DFT results

GaN(10-10), with one OH on each top Ga and one H on each top N, after replacing 2.0 OH per nm² by F, 0.99 nm² cell / r²SCAN+rVV10 (remark: from a provisional projection) / mean ICOHP per F–Ga bond, added F with 1 Ga neighbours: -6.84 eV / mean ICOBI per F–Ga bond, added F with 1 Ga neighbours: 0.63